crystal & symmetry & system & functional & remark & result \\
\hline
NiCu & C2/m, #12 & (001)-oriented surface, 12.6 Å film & r2SCAN+rVV10 & - & density of states within about 0.2 eV of the Fermi energy 1.094 states/eV per atom \\
GeSi$_{3}$ & R3m, #160 & (11$\bar{2}$0)-oriented surface, 9.7 Å film, hydrogen-capped & HSE06@PBE & - & calculated E$_{gap}$ 1.65 eV \\
HfSnSi$_{2}$O$_{8}$ & I$\bar{4}$m2, #119 & - & DFT-PBEsol & - & hole effective mass (harmonic mean over directions) 2.212 m_e; isotropic shear modulus μ (Hill approximation) 99.84 GPa; modulus of elasticity (Hill average) 259.7 GPa; highest Γ-point phonon frequency of the simulation cell 999.4 1/cm; HfSiO$_{4}$–SnSiO$_{4}$ mixing energy (I41/amd endmembers as reference) -5.817 meV/atom; VRH Poisson's ratio 0.300 \\
Ru$_{3}$Ag & P4/mmm, #123 & (110)-oriented surface, 7.6 Å film & DFT-PBE & doubtful: it includes the strain energy of another functional's geometry & surface energy γ 2.06 J/m² \\
O3-LiMoO$_{2}$ & - & (11$\bar{2}$0)-oriented surface, 5.5 Å film & PET-MAD-S 1.6 (machine-learned potential) & - & surface energy γ 1.43 J/m² \\
Ba2CuO3 & Immm & (001) surface, 19.4 Å film & PBEsol+U & - & workfunction 1.75 eV \\
Ba$_{4}$HfZrPb$_{2}$O$_{12}$ & I4/mmm, #139 & - & WC & doubtful: it includes the strain energy of another functional's geometry & Ba$_{2}$ZrPbO$_{6}$–Ba$_{2}$HfPbO$_{6}$ mixing energy (P4/mmm endmembers as reference) -0.160 meV/atom \\
In3GaTeSe3 & P3m1 & - & r2SCAN+D3(BJ) & - & lattice constant a 4.030 angstrom; length of lattice vector c 16.95 angstrom \\